Calculated properties

Crystal & Space group & Theory & Result \\
\hline
Tl2HgTcCl8 & P-1 & r²SCAN+rVV10 shifted to the HSE06 gap & direct-transition absorption onset at α = 1 × 10⁴ cm⁻¹ 2.85 eV; theoretical E$_{onset}$ − E$_{g}$ 0.07 eV; direct-transition absorption onset at α = 10 × 10⁴ cm⁻¹ 2.96 eV; α$_{direct}$ at λ = 589 nm 0.00 per μm; ideal solar conversion efficiency of a 0.5 micron thick PV cell without phonon-assisted absorption 6.3 % \\
ScZrZn & Cmcm & r2SCAN & imaginary part of the dielectric constant due to interband transitions at 0.5 eV 80; imaginary part of the dielectric constant due to interband transitions at 0.75 eV 77; imaginary part of the dielectric constant due to interband transitions at 1 eV 53; imaginary part of the dielectric constant due to interband transitions at 1.25 eV 34; imaginary part of the dielectric constant due to interband transitions at 1.5 eV 24; imaginary part of the dielectric constant due to interband transitions at 2 eV 16 \\
rhombohedral K$_{2}$Sn$_{2}$O$_{3}$ & - & r2SCAN & conduction-band effective mass 0.48 m₀ \\
Sr2AlSn & P21/m & r2SCAN & mean Sr Bader volume 23.3 Å3; mean Al Bader volume 38.3 Å3; mean Sn Bader volume 51.8 Å3 \\